Simulation summary

Calculations on LiO4I (space group I4_1/a, #88) with DFT-PBEsol (remark: doubtful) yield a lowest q = 0 optical phonon frequency ν_opt (minus sign if imaginary) of 13.42 cm^-1.
With PET-MAD-S 1.6 (machine-learned potential), we obtain for ScH2F (space group P4/mmm, #123) a lowest q = 0 optical phonon frequency ν_opt (minus sign if imaginary) of -184.8 cm^-1.